- P at the Σ13 (31-40)[0001] symmetric tilt grain boundary in hcp Ru, most stable interstitial site, one solute atom per 0.83 nm²: r2SCAN meta-GGA (remark: this method missed its lab check) E_seg vs. substitutional solute in bulk Ru (E_seg < 0: segregation favored) -1.43 eV